compound & space group & case & functional & remark & result \\
\hline
Ir$_5$Mo$_4$Ge & P2$_1$/c, no. 14 & - & r²SCAN & - & mass density 15.82 g cm⁻³; energy above the lowest-energy combination of other phases 72 meV atom⁻¹; E$_{coh}$ 6.47 eV/atom; DOS at the Fermi level 0.60 per eV per atom \\
AuPdV & Pmmn, no. 59 & - & r²SCAN & - & B$_0$ 153 GPa \\
CdK$_4$P$_2$ & R-3m, no. 166 & - & HSE06, on r2SCAN's cells & - & rate of change of the HSE06 band gap with pressure 127 meV per GPa; dE_g/d(ln V) (HSE06) -2.25 eV \\
Ru$_7$C & P6$_3$/mmc, no. 194 & - & r²SCAN & - & volume per atom 13 Å³ per atom \\
Ba2AlNbO6 & Fm-3m & - & r²SCAN & - & volume per atom 13 Å³ per atom \\
Ni$_3$CuO$_4$ & Cmmm, no. 65 & - & a test of r2SCAN+U's magnetic order (no splitting calculated) & not an altermagnet & average altermagnetic splitting ⟨ΔE⟩ from HSE06 0.000 eV \\
NaHgAs & F-43m & - & r2SCAN+rVV10 & - & E$_{form}$ -0.3 eV/atom \\
PBrCl$_4$ & P4/nmm, no. 129 & - & r2SCAN+rVV10 & - & volume per atom 28 Å³ per atom \\
Sr2SnC3 & C2/m & - & r²SCAN & the magnetic order is undecided & net magnetization 0.0 μ_B/atom \\
MgSmBa$_2$N$_3$ & P2$_1$2$_1$2$_1$, no. 19 & - & r²SCAN & - & volume per atom 20 Å³ per atom \\
BiSb$_2$S$_5$ & P-1, no. 2 & - & r2SCAN+rVV10 & - & E$_{form}$ -0.3 eV/atom \\
ZnHgK$_2$H$_4$ & I-42m, no. 121 & - & G0W0 from HSE06 & - & minimum direct energy gap E$_g$ from HSE06-based G₀W₀ 5.27 eV; minimum direct gap minus fundamental gap (G0W0 on HSE06) 0.14 eV \\
rhenium dinitride & P4/mbm, no. 127 & - & HSE & - & calculated band gap 0.0 eV \\
IrMnCsH$_6$ & P3m1, no. 156 & - & r²SCAN & the magnetic order is undecided & net magnetization 0.6 μ_B/atom \\
RuSr$_2$O$_5$ & Pnma, no. 62 & (0 1 0)-oriented surface & r²SCAN & may be polar & surface energy γ 0.7 J/m2 \\
V$_3$MnAg$_2$S$_8$ & P2$_1$3, no. 198 & - & r2SCAN+rVV10 & - & maximum magnetic moment on an individual atom 3.35 μ_B; volume magnetization μ$_{0M}$ 0.36 T; magnitude of the spin polarization at the Fermi level 99 %; ferromagnetic stabilization energy relative to the lowest competing magnetic order 32 meV per magnetic atom \\
BaAg2Se2 & I41/amd & light: 405, lifetime: 1, gap: HSE06, bands: semilocal & a photovoltaic cell's simulation (drift-diffusion, with HSE06's gap and AMSET on r2SCAN's bands) & - & PCE under a 405 nm laser 48.9 %; open-circuit photovoltage under laser excitation at 405 nm 2.22 V; short-circuit responsivity under a 405 nm laser 297 mA/W; FF (laser, λ = 405 nm) 74 % \\
Be$_{17}$Mo$_2$ & R-3m, no. 166 & - & r²SCAN & - & volume per atom 9 Å³ per atom \\
Bi$_2$InCdRb & P2$_1$/m, no. 11 & (0 1 1)-oriented surface & r2SCAN+rVV10 & - & surface energy γ 0.4 J/m2 \\
Br3F5 & Cm & - & HSE & - & calculated band gap 3.0 eV \\
V$_2$PdMgO$_6$ & P1, no. 1 & - & r²SCAN & - & volume per atom 11 Å³ per atom \\
Mn3Sb2 & P-4m2 & - & r²SCAN & - & net magnetization 1.0 μ_B/atom \\
Ga$_2$PdO$_5$ & C2/m, no. 12 & - & r²SCAN & - & E$_{form}$ -1.5 eV/atom \\
Al2C & P21/c & - & PET-MAD, harmonic, on a structure that the potential relaxed and DFT didn't & - & frequency of the softest zone-centre optic mode with a machine-learning interatomic potential (negative when imaginary) 33 1/cm; highest Γ-point phonon frequency without LO-TO splitting (machine-learning potential) 876 1/cm; minimum phonon frequency over cell-doubling q-points with a machine-learned interatomic potential (negative values denote imaginary frequencies) -23 1/cm; largest imaginary phonon frequency from a machine-learning potential (given as negative, 0 if none) -23 1/cm; highest phonon frequency from a machine-learned interatomic potential 876 1/cm \\